DFT results

[r2SCAN] cubic AlAs (111) (F4̄3m), 19.7 Å slab with stepped termination, surface cell a = 8.03 Å, b = 8.03 Å, γ = 60°, one of its two surfaces, As site at depth 0.95 Å from the outermost atom (remark: may depend on the slab's thickness): Bader effective charge Q = -1.95 e, shortest arsenic-aluminum distance = 2.41 angstrom
[r2SCAN] orthorhombic HfSi₂ (110) (Cmcm), C49 structure, axes c < a < b, 17.7 Å slab, cut between atomic planes 0.70 Å apart, Si-terminated on both sides, reconstructed in a 3.64 × 15.05 Å cell, on one face of the slab, for the Si atom 0.27 Å below the outermost atom (remark: r2SCAN probably overstates the clean faces' magnetism; may depend on the slab's thickness; the slab may have begun to change phase, so it may depend on the thickness): Bader effective charge Q = -0.65 e, shortest Si-Si interatomic distance = 2.461 angstrom, atomic magnetic moment = 0.00 μ_B
[r2SCAN] cubic O₃SrTi (111) (Pm3̄m), cubic perovskite, stepped slab 15.8 Å thick, surface cell 5.52 × 9.57 Å, Ti site at a depth of 1.47 Å below the outermost atom (remark: in r2SCAN the structure is unstable, or nearly so, even before it's strained; may depend on the slab's thickness): Bader effective charge Q = 2.17 e, shortest titanium-oxygen distance = 1.765 angstrom
[r2SCAN] cubic MgO (111) (Fm3̄m), 17.0 Å slab with stepped termination, surface cell a = 5.93 Å, b = 5.93 Å, γ = 60°, one of its two surfaces, O site at depth 2.34 Å from the outermost atom (remark: may depend on the slab's thickness): Bader effective charge Q = -1.65 e, shortest oxygen-magnesium distance = 2 angstrom